crystal & space group & functional & remark & result & experiment \\
\hline
CoO2 & I4/m & r2SCAN+rVV10 & - & max. atomic moment 0.66 μB; magnetic polarization J 0.00 T; ferromagnetic stabilization energy relative to the lowest competing magnetic order -2.6 meV per magnetic atom & - \\
CsAgPO4 & Cmme & r2SCAN & - & max. atomic moment 0.37 μB; magnetic polarization J 0.00 T; ferromagnetic stabilization energy relative to the lowest competing magnetic order -56 meV per magnetic atom & - \\
FeO(OH) & P1 & r2SCAN & - & max. atomic moment 3.85 μB; magnetic polarization J 0.00 T; ferromagnetic stabilization energy relative to the lowest competing magnetic order -226 meV per magnetic atom & FeO(OH) (α (goethite), Pnma): ordered moment = 4 μB (for Fe); FeO(OH) (goethite, Pnma): saturation magnetisation = 0.0025 T (weak moment from uncompensated spins at vacancies) \\
RbMnTiO4 & P2_1/m & r2SCAN+U+rVV10 & - & max. atomic moment 3.32 μB; magnetic polarization J 0.00 T; ferromagnetic stabilization energy relative to the lowest competing magnetic order -27 meV per magnetic atom & - \\
MnCrTe2 & P-3m1 & r2SCAN & the magnetic order is undecided & max. atomic moment 4.42 μB; magnetic polarization J 0.48 T; magnitude of the spin polarisation P at the Fermi energy 100 %; ferromagnetic stabilization energy relative to the lowest competing magnetic order -26 meV per magnetic atom & - \\
ordered WI1.5Br1.5 & P-62m & r2SCAN+U+rVV10 & - & max. atomic moment 2.03 μB; magnetic polarization J 0.00 T; ferromagnetic stabilization energy relative to the lowest competing magnetic order -1553.4 meV per magnetic atom & - \\
NiCrF6 & R-3 & r2SCAN+U & - & max. atomic moment 1.77 μB; magnetic polarization J 0.00 T; ferromagnetic stabilization energy relative to the lowest competing magnetic order -14 meV per magnetic atom & - \\
Ba2CrWO6 & I4/mmm & r2SCAN+U+rVV10 & - & max. atomic moment 2.38 μB; magnetic polarization J 0.00 T; ferromagnetic stabilization energy relative to the lowest competing magnetic order -85.8 meV per magnetic atom & - \\